First-principles data

## InGaZnO$_4$ (amorphous, quench rate = 270 K/ps), In atom (bonded to 5 O; 3.80 Å from the defect) at an O vacancy with one H 2.3 Å away (charge -1; as H on metal; the missing O was bonded to 2 In and 2 Zn; the metals nearest to the vacant site are Zn at 1.6 Å, In at 1.8 Å, Zn at 1.9 Å, In at 2.3 Å and Ga at 3.4 Å)
HSE06 on r2SCAN geometries results
remark: such values missed their lab check, which had only other elements; a learned potential made the glass; it may ionize in a larger cell; metals trap two of the electrons, and in HSE06 such forms are almost never as stable as charge +1
quadrupole coupling C_Q of ¹¹⁵In: 330 MHz

## interstitial H atom in the vicinity of the a-Y$_2$O$_3$/a-SiO$_2$ interface, 2.0 Å inside a-SiO$_2$ from interface 1, coordinated by 1 O (q = +1) or 1 Si (q = -1), E$_F$ = E$_V$ of a-Y$_2$O$_3$, H$_2$ molecule reference
HSE06 results
remark: one site in one model; includes a wider rearrangement of the stack; not converged with the cell's size; not checked against measurements
formation energy (charge -1): 3.27 eV

## cobalt (Co) [P6$_3$/mmc, hexagonal], step edge parallel to [$\bar{1}$2$\bar{1}$0] between (10$\bar{1}$0) terraces, average over 10-fold coordinated Co atoms (cutoff 2.92 Å) on the unreconstructed (40$\bar{4}$1) vicinal surface, monolayer-high steps, 15.8 Å wide terraces with closely spaced top two planes, PBEsol minimum-energy edge termination with 8-fold coordinated Co as its least coordinated atom
PBEsol results
outward displacement from the bulk site (normal to the vicinal surface): 0.02 Å
mean change in its bond lengths from the bulk: -0.2 %
centre of its occupied d states (relative to the Fermi level): -2.10 eV
atomic magnetic moment: 1.65 μB

## H-terminated Si(110) (apart from the reaction site), band of the symmetric Si-Cl stretch of Cl bonded to Si (mixed with the Si-Si stretch of Si bonded to three Cl and Si; the higher in wavenumber of 2 such; one mode per cell) at the reacting site after the step SiCl4(g) → SiCl3* + Cl* (at two bonded surface atoms (bare Si and bare Si)), 1.3 nm² surface cell
rev-vdW-DF2 results
remark: not checked against measurements; the product may have lower forms
infrared intensity (per cell, field normal to the surface): 41 km/mol

## bare RuAl(110), ordered monolayer of the alkyne C12H5F17 (R-C≡CH → RCC* + ½ H2, R = 1H,1H,2H,2H-perfluorodecyl), 2.28 molecules per nm², 2 per cell
rev-vdW-DF2 results
remark: this kind of calculation missed its lab check; r2SCAN+rVV10's magnetism here may be an artefact; such tilts were far too large
mean tilt of the tails from the surface normal: 56 degrees

## bare θ-TaN(0001), ending in Ta, N atom (in C4H12NSi; bonded to 2 C and Si, and to Ta of the surface) of reacted SiMe3(NMe2) (split into C4H12NSi (on Ta), CH2 (on Ta) and H (on Ta)), adsorption density 1.12 nm⁻²
r2SCAN on r2SCAN+rVV10 geometries results
remark: the surface is metastable, as it has a lower form; other products may be lower
Bader charge of N (ground state): -1.50 e
Bader charge of N (with the core hole, counting its charge): -1.33 e
adsorbate's gain of Bader electrons with the core hole (which overstates the charge transfer): 0.64

## Ru(CO)$_4$* → Ru(CO)$_3$* + CO* step on a mixed Ru/Si-terminated CsCl-type RuSi(110) slab carrying 14.4 extra Si atoms per nm², supercell area of 0.97 nm²
harmonic transition-state theory on optB88-vdW//rev-vdW-DF2 results
remark: the same calculation in rev-vdW-DF2 missed its lab check on clean surfaces' barriers; may be too fast, as any rise to the separated fragments isn't counted
log10 of the reaction probability per collision from the gas (300 °C): 0.0

## bare Ge(100) in the p(2×2) buckled-dimer reconstruction, surface Ge atom (bonded to 2 Ge, and to Mo of the adsorbate; 0.1 Å below the adsorbate-free surface's top heavy atom) beside the adsorbed product of the step MoO2Cl* → MoO2* + Cl* (earlier: MoO2Cl2 dissociates at its bond to Cl), adsorption density 0.78 nm⁻²
PBEsol ΔSCF on r2SCAN+rVV10 geometries results
remark: its lab check passed, but had no case like this; a 3p hole stands in for the 3d one; the product may have lower forms
core-level Ge 3d5/2 binding energy (from the vacuum level of the adsorbate-free surface, calibrated to one measured line): 33.76 eV
core-level Ge 3d5/2 binding-energy shift (relative to the substrate's own line): -0.07 eV